{"compound": "ZnCdPb2O2S2", "space_group": "P3m1", "method": "r²SCAN+rVV10", "formation enthalpy [eV atom⁻¹]": -1.0}
{"compound": "strontium platinum phosphide SrPtP6", "space_group": "C2/m", "method": "DFT-LDA", "remark": "doubtful: it includes the strain energy of another functional's geometry", "formation enthalpy [eV atom⁻¹]": -0.5}
{"compound": "SnCdZn2Ca2Ba", "space_group": "R3m", "method": "LAK", "remark": "doubtful: it includes the strain energy of another functional's geometry", "formation enthalpy [eV atom⁻¹]": -0.3}
{"compound": "strontium platinum oxide SrPtO3", "space_group": "Cmcm", "method": "revTPSS", "remark": "doubtful: it includes the strain energy of another functional's geometry", "formation enthalpy [eV atom⁻¹]": -1.5}